Simulation summary

mBEEF run on PdGeS2Se (C2/m) finished: me* = 0.47 m₀
r2SCAN run on ScGa2InO6 (C2/c) finished: me* = 0.33 m₀
HSE06 run on Au2AsPO8 (C2) finished: me* = 2.97 m₀
r2SCAN+D3(BJ)-ATM run on ordered InP0.75As0.25 (P3m1) finished: me* = 0.07 m₀
r2SCAN run on Ba3AsPO2Se6 (P3m1) (remark: doubtful) finished: me* = 0.35 m₀
PBEsol run on BaYCuSe3 (P2_1/m) finished: me* = 0.47 m₀
r2SCAN run on ordered Ca2NCl0.5I0.5 (R-3m) finished: me* = 0.58 m₀
SOGGA11 run on Ca6SeTe5 (C2/m) (remark: doubtful) finished: me* = 0.34 m₀
HSE06+D3 run on Ga2TeSe (Pnma), sheet, 2 layers finished: me* = 0.18 m₀
r2SCAN run on MgCd2SSe2 (Immm) (remark: doubtful) finished: me* = 0.24 m₀
TASK run on ScSCl (Pmmn), 2D sheet, 1 monolayer finished: me* = 0.89 m₀
r2SCAN+SOC run on Cs2Cd2SnTe4 (C2/m) (remark: doubtful) finished: me* = 0.34 m₀
PBEsol run on ordered Y2Se0.5S1.5Te (C2) (remark: doubtful) finished: me* = 0.37 m₀
TASK run on ilmenite-type CuVO3 (R-3) finished: me* = 1.64 m₀
PBEsol run on GaAl7As8 (Pmm2) (remark: doubtful) finished: me* = 0.33 m₀
r2SCAN run on indium disilicate (Fd-3m) finished: me* = 0.30 m₀
PBEsol+D3(BJ) run on anti-Ruddlesden-Popper Sr4Sb2O finished: me* = 0.20 m₀
HSE06 run on BaSrSbCl (R3m) (remark: doubtful) finished: me* = 0.45 m₀
r2SCAN run on Ba3CaTe4 (Cmmm) (remark: doubtful) finished: me* = 0.39 m₀
r2SCAN+SOC run on BaHfSe3 (Cmcm) finished: me* = 0.26 m₀
LDA run on AlGaTeSe4 (I-4) finished: me* = 0.21 m₀
HSE06+D3 run on PdP2S6 (C2) finished: me* = 0.74 m₀
HLE16 run on B5P2AsBiSb (P1) finished: me* = 0.33 m₀
r2SCAN run on SnPbSi4Ge6 (C2) (remark: doubtful) finished: me* = 0.11 m₀